Calculated properties

Compound, Case, Theory, Remark, Initial-state O 1s binding energy relative to the average for oxygen in the defect-free film [eV], "Initial-state contribution to the O 1s binding energy shift, referenced to the same atom with no defect present [eV]"
"a-InGaZnO4 (low density, 5.24 g/cc)", "O atom (bonded to 3 In and 1 Ga; 3.19 Å from the defect) at an O vacancy (charge 0; the missing O was bonded to 1 In, 1 Ga and 1 Zn; nearest metals Zn at 1.6 Å, Ga at 1.8 Å, In at 2.5 Å, Zn at 2.6 Å and In at 3.1 Å)", r2SCAN meta-GGA, not checked against measurements; a learned potential made the glass; with the core hole its sign may differ, 0.51, 0.16